Within LAK on r2SCAN geometries, a Zn atom (bonded to 4 O; 3.67 Å from the defect) at interstitial H (charge +1; as a hydroxyl; nearest metals Zn at 2.3 Å, In at 2.6 Å, In at 2.7 Å, In at 2.7 Å and In at 2.8 Å) in a-InZnO (In:Zn = 2:1) (remark: such values missed their lab check; a learned potential made the glass; the structure isn't a minimum in HSE06) is found to have a quadrupole coupling C_Q of ⁶⁷Zn of -24.3 MHz.
Within B2GP-PLYP-D3(BJ)//ωB97X-D3(BJ), the gas-phase dissociative electron attachment e⁻ + Y(NH2)(OEt)2 → Y(OEt)2 + NH2⁻ (remark: not checked against measurements) is found to have a thermochemical threshold energy at 0 K of 3.32 eV.
Within binary-encounter-Bethe (BEB) theory on G0W0 levels//ωB97X-D3(BJ), gaseous PH2(NCO) (name: (isocyanato)phosphine) (remark: not checked against measurements) is found to have an electron energy at the peak of the ionization cross section of 78 eV.
Within PBEsol on HSE06 geometries, a Tc dopant on a Zn site in zinc monoxide (defect charge +3, total spin 1, approximate point group C3v) is found to have a net spin on all the O atoms of 0.52 electrons, a net spin on all the Tc atoms of 1.38 electrons and a net spin on all the Zn atoms of 0.10 electrons.